[r2SCAN+rVV10] orthorhombic Cs₃Li₂AlAs₂Te (Cmme): incompressibility = 21 GPa